According to DFT (PBE), SnGeO4 (space group #65) (+1.5% axial strain along [010] at fixed cross-section) has a calculated band gap of 0.53 eV.
According to TPSS, TlBiCr2O6 (space group Pmm2) has a density of states N(E) averaged over approximately EF ± 0.2 eV of 0.376 states/eV per atom, a spin polarization around the Fermi energy of 100 % and a highest spin magnetic moment among all atomic sites of 2.009 Bohr magnetons.
According to DFT (PBE), a 2D sheet of Mg4I5Br3 (biaxial strain ε∥ = +3%) has a calculated min. direct gap of 3.765 eV.
According to MACE-MPA-0 (machine-learned potential), GaInP2 (space group #156) ((10-10) plane strained biaxially by -0.75%) has an E(ε) − E(0) of 1.093 meV atom⁻¹ and a mean in-plane stress σ∥ (positive = tensile) of -0.992 GPa.
At the PBE+U level, Rh3Gd2Si5 (space group #72) shows a lattice parameter along the a axis of 9.914 angstrom, a lattice parameter b of 11.69 angstrom and a unit-cell parameter c of 5.779 angstrom.
According to DFT (PBE), Mo (space group Im-3m) has a density of states N(E) averaged over approximately EF ± 0.2 eV of 0.626 states/eV per atom and a ⟨vF⟩ of 7.853 10⁵ m/s.
At the DFT (PBEsol) level, AlCuPt2 (space group #123) shows a volume per atom of 13.7 Å³/atom.
At the DFT (PBEsol) level, CrTiC2 (space group #166) ((11-20) plane strained biaxially by +0.75%) shows a volume per atom of 9.0 Å³/atom.
According to PBE+U, SnCoAg2O4 (space group #7) has an enthalpy of formation of -1.10 eV per atom.
According to PBE+D3(BJ), VBrCl (space group #8) has a net magnetic moment μ of 0.00 μ_B/atom.
According to DFT (LDA), CuAl5 (space group R-3c) (on the lattice of MoAl5) has a calculated band gap of 0.00 eV.
According to LDA+U, MoVNbO8 (space group #8) has a me* of 1.04 m0.